amorphous (In2O3)0.205(SnO2)0.349(ZnO)0.349(ZrO2)0.096 | r2SCAN+rVV10 (remark: a learned potential made the glass) | mean Z*_In 3.33 e | mean Z*_O -2.17 e | mean Z*_Sn 4.05 e | mean Z*_Zn 2.20 e | mean Z*_Zr 4.97 e
amorphous (TiO2)0.83(Nb2O5)0.17 | r2SCAN+rVV10 (remark: a learned potential made the glass) | mean Z*_Nb 6.36 e | mean Z*_O -2.66 e | mean Z*_Ti 5.41 e
amorphous Zn46In26Hf15Ga13 oxide | r2SCAN+rVV10 (remark: a learned potential made the glass) | mean Z*_Ga 2.94 e | mean Z*_Hf 4.87 e | mean Z*_In 3.27 e | mean Z*_O -2.20 e | mean Z*_Zn 2.16 e
amorphous In17Te75Se8 | r2SCAN+rVV10 (remark: a learned potential made the glass) | mean Z*_In 2.92 e | mean Z*_Se -2.08 e | mean Z*_Te -0.41 e